Calculations on the Nb–F complex (Nb_Zr–F_i) in monoclinic zirconia (charge +1, spin 1/2, about C1 symmetry, nucleus: Zr with 7 O at 2.05 to 2.28 Å, 4.27 Å from the atom with the most spin) with HSE06 (remark: a lower, rearranged state exists; the isotropic part is numerically unsure by about 3 MHz; the isotropic part lacks core polarization) yield an A(⁹¹Zr) principal value (smallest in magnitude) of -6.04 MHz, an intermediate-magnitude principal value of the ⁹¹Zr hyperfine tensor of -6.10 MHz and a zirconium-91 principal hyperfine coupling (largest in magnitude) of -13.7 MHz.